{"compound": "hexagonal Mo5N6", "space_group": "P63/mcm", "system": "(11-20) surface", "method": "r2SCAN", "surface energy per unit area [J/m2]": 2.16}
{"compound": "cubic Nb6CuTe", "space_group": "Pm-3", "system": "(100) surface", "method": "r2SCAN", "surface energy per unit area [J/m2]": 1.90}
{"compound": "cubic Hf3Zn2N", "space_group": "Fd-3m", "method": "r2SCAN", "remark": "the magnetic order is undecided", "largest site-resolved magnetic moment [Bohr magnetons]": 0.08, "magnetisation μ0M [T]": 0.08, "abs((N_↑ − N_↓)/(N_↑ + N_↓)) at EF [%]": 18}
{"compound": "tetragonal VTe4", "space_group": "P4/mcc", "system": "(110) surface", "method": "band alignment (HSE06, as a correction to r²SCAN+rVV10)", "HSE06 limiting injection barrier from Si [eV]": -0.90, "HSE06 valence band offset Ev(Si) − Ev(material) for the most stable surface [eV]": -0.90, "CBO vs Si (HSE06, most stable facet) [eV]": 0.01}